DFT results

r2SCAN on HSE06 geometries gives the scandium-copper pair (Sc$_{\mathrm{Hf}}$–Cu$_{\mathrm{i}}$) in monoclinic HfO$_{2}$ (charge -1, spin 1/2, about C1 symmetry, nucleus: O with 1 Cu at 1.94 Å, 2 Hf at 2.09 to 2.13 Å and 1 Sc at 2.14 Å, 1.94 Å from the atom with the most spin) (remark: this charge is never the stable one) a ¹⁷O quadrupolar coupling constant C$_{Q}$ of -2.39 MHz and a net spin within the atom's Voronoi cell of 0.069 electrons.
r2SCAN on HSE06 geometries gives Ga on Al's site next to Zr on Al's site in alpha-Al2O3 (R-3c) (charge 0, spin 1/2, about C1 symmetry, nucleus: O with 3 Al at 1.82 to 1.94 Å and 1 Zr at 2.09 Å, 2.09 Å from the atom with the most spin) (remark: this charge is never the stable one) a ¹⁷O quadrupolar coupling constant C$_{Q}$ of -2.68 MHz and a net spin within the atom's Voronoi cell of 0.062 electrons.
r2SCAN on HSE06 geometries gives a platinum-for-zirconium substitution (Pt$_{\mathrm{Zr}}$) in baddeleyite (ZrO$_{2}$) (charge +1, spin 1/2, about C1 symmetry, nucleus: O with 1 Pt at 2.00 Å and 3 Zr at 2.18 to 2.34 Å, 3.93 Å from the atom with the most spin) a ¹⁷O quadrupolar coupling constant C$_{Q}$ of -5.76 MHz and a net spin within the atom's Voronoi cell of 0.032 electrons.